First-principles data

* La2Ir3PdAl4 in P-4m2, neutral Al interstitial, 40-atom cell, from the pure elements: rev-vdW-DF2 (remark: doubtful: it includes the strain energy of another functional's geometry) defect formation enthalpy ΔH<sub>f</sub> 2.4 eV
* GeSi<sub>5</sub> in #5, neutral silicon vacancy (site 5 of 6), 48-atom cell, Ge-rich growth conditions: SevenNet-0 (machine-learned potential) defect formation enthalpy ΔH<sub>f</sub> 2.2 eV
* SrLa2Ag in P4mm, neutral La-on-Sr antisite, 32-atom cell, from the pure elements: r2SCAN defect formation enthalpy ΔH<sub>f</sub> 0.0 eV
* AlGaNP in #31, neutral interstitial aluminum, relative to the pure elements, supercell of 32 atoms: PBEsol defect formation enthalpy ΔH<sub>f</sub> 2.3 eV
* AlAgO<sub>2</sub> in #122, neutral interstitial silver, relative to the pure elements, supercell of 32 atoms: HSE06 (remark: doubtful: it includes the strain energy of another functional's geometry) defect formation enthalpy ΔH<sub>f</sub> 3.9 eV
* Mo<sub>2</sub>W<sub>2</sub>Ta<sub>3</sub>P<sub>7</sub> in #156, neutral interstitial boron, relative to the pure elements, supercell of 42 atoms: MS-PBEl (remark: doubtful: it includes the strain energy of another functional's geometry) defect formation enthalpy ΔH<sub>f</sub> 1.9 eV
* TlSc<sub>3</sub>B in #221, neutral antisite thallium on the scandium sublattice, relative to the pure elements, supercell of 35 atoms: PET-OMAD-S (machine-learned potential) defect formation enthalpy ΔH<sub>f</sub> 0.9 eV
* Zn<sub>3</sub>Cd<sub>2</sub>Be<sub>2</sub>S<sub>7</sub> in #8, neutral sulfur vacancy (next to 1 Be, 1 Cd and 2 Zn), relative to the pure elements, supercell of 42 atoms: SCAN+rVV10 (remark: doubtful: it includes the strain energy of another functional's geometry) defect formation enthalpy ΔH<sub>f</sub> 3.7 eV
* RhMg<sub>2</sub>Ca in #63, neutral magnesium vacancy, relative to the pure elements, supercell of 32 atoms: MACE-MPA-0 (machine-learned potential) defect formation enthalpy ΔH<sub>f</sub> 1.6 eV
* In2SbBi in I-42d, neutral In vacancy, 32-atom cell, from the pure elements: r2SCAN (remark: doubtful) defect formation enthalpy ΔH<sub>f</sub> 2.1 eV
* Zn<sub>5</sub>MgS<sub>5</sub>Se in #156, neutral selenium vacancy, relative to the pure elements, supercell of 48 atoms: PET-OMat-S (machine-learned potential) defect formation enthalpy ΔH<sub>f</sub> 3.4 eV
* Zr3SSe4Te in P3m1, neutral Se-on-Te antisite, 36-atom cell, from the pure elements: HSE06+D3(BJ) (remark: doubtful: it includes the strain energy of another functional's geometry) defect formation enthalpy ΔH<sub>f</sub> -0.7 eV
* Sn<sub>2</sub>In<sub>2</sub>Cu in #15, neutral interstitial tin, relative to the pure elements, supercell of 30 atoms: PBEsol (remark: doubtful) defect formation enthalpy ΔH<sub>f</sub> 0.9 eV
* In<sub>2</sub>PdRh in #123, neutral interstitial carbon, relative to the pure elements, supercell of 32 atoms: r²SCAN+SOC (remark: doubtful: it includes the strain energy of another functional's geometry) defect formation enthalpy ΔH<sub>f</sub> 3.4 eV
* Zn<sub>3</sub>AuNi<sub>4</sub> in #51, neutral antisite gold on the zinc sublattice (site 2 of 3), relative to the pure elements, supercell of 32 atoms: r2SCAN defect formation enthalpy ΔH<sub>f</sub> 0.7 eV
* NbCu<sub>3</sub>Se<sub>3</sub>Te in #160, neutral tellurium vacancy, relative to the pure elements, supercell of 32 atoms: PBEsol defect formation enthalpy ΔH<sub>f</sub> 3.5 eV
* K2 Te2 Zn1 in C2/c, #15, neutral potassium self-interstitial (Kᵢ), vs. pure elements, 30 atoms/cell: HSE06 (remark: doubtful: it includes the strain energy of another functional's geometry) defect formation enthalpy ΔH<sub>f</sub> 1.3 eV
* Ti3TaSn2 in P-3m1, neutral Sn-on-Ta antisite, 54-atom cell, from the pure elements: SevenNet-0 (machine-learned potential) defect formation enthalpy ΔH<sub>f</sub> -0.2 eV
* Ga<sub>7</sub>InTeSe<sub>7</sub> in #156, neutral selenium vacancy (site 6 of 7), relative to the pure elements, supercell of 48 atoms: optB86b-vdW (remark: doubtful: it includes the strain energy of another functional's geometry) defect formation enthalpy ΔH<sub>f</sub> 3.0 eV
* Mo<sub>4</sub>Ta in #139, neutral interstitial oxygen, 25-atom cell, Ta-rich growth conditions: PBEsol (remark: doubtful: the cell isn't fully relaxed) defect formation enthalpy ΔH<sub>f</sub> -0.7 eV
* Ti3Ta2Nb2Ru7 in Pm, neutral Ta vacancy (site 1 of 2), 28-atom cell, from the pure elements: r2SCAN defect formation enthalpy ΔH<sub>f</sub> 2.2 eV
* Zr3CN in R3m, neutral C vacancy, 35-atom cell, from the pure elements: SevenNet-l3i5 (machine-learned potential) defect formation enthalpy ΔH<sub>f</sub> 1.8 eV
* AlCuZr in #187, neutral antisite copper on the aluminum sublattice, relative to the pure elements, supercell of 36 atoms: LDA (remark: doubtful: it includes the strain energy of another functional's geometry) defect formation enthalpy ΔH<sub>f</sub> 1.4 eV
* Ga4AlP3Sb2 in Cm, neutral Ga interstitial, 30-atom cell, from the pure elements: r²SCAN+D3(BJ)+SOC defect formation enthalpy ΔH<sub>f</sub> 3.0 eV
* Cr4AgZnS8 in I-4m2, neutral Zn-on-Cr antisite, 28-atom cell, from the pure elements: r2SCAN (remark: doubtful: it includes the strain energy of another functional's geometry) defect formation enthalpy ΔH<sub>f</sub> 2.1 eV
* Cu4GaGe in C2/m, neutral Ga vacancy, 24-atom cell, from the pure elements: HSE06 (remark: doubtful: it includes the strain energy of another functional's geometry) defect formation enthalpy ΔH<sub>f</sub> 1.5 eV
* Cu<sub>3</sub>InO<sub>2</sub> in #49, neutral oxygen vacancy, relative to the pure elements, supercell of 24 atoms: PBEsol (remark: doubtful: two programs disagree under PBEsol) defect formation enthalpy ΔH<sub>f</sub> 2.2 eV
* ZrHf<sub>6</sub>CN<sub>6</sub> in #160, neutral hafnium vacancy (site 3 of 6), relative to the pure elements, supercell of 42 atoms: HSE06 (remark: doubtful: it includes the strain energy of another functional's geometry) defect formation enthalpy ΔH<sub>f</sub> 2.1 eV
* Co<sub>9</sub>B<sub>2</sub>Si<sub>4</sub> in #121, neutral silicon vacancy, relative to the pure elements, supercell of 30 atoms: r²SCAN+rVV10 (remark: doubtful: it includes the strain energy of another functional's geometry) defect formation enthalpy ΔH<sub>f</sub> 3.2 eV
* Ge<sub>5</sub>Si in #155, neutral silicon vacancy, 48-atom cell, Ge-rich growth conditions: HSE06 (remark: doubtful: it includes the strain energy of another functional's geometry) defect formation enthalpy ΔH<sub>f</sub> 3.4 eV
* Hf6RuGa2 in P-62m, neutral Ga vacancy, 27-atom cell, from the pure elements: r2SCAN defect formation enthalpy ΔH<sub>f</sub> 3.4 eV
* Sr<sub>5</sub>Ge<sub>2</sub>Sb in #69, neutral germanium vacancy, relative to the pure elements, supercell of 32 atoms: r²SCAN+SOC (remark: doubtful: it includes the strain energy of another functional's geometry) defect formation enthalpy ΔH<sub>f</sub> 2.6 eV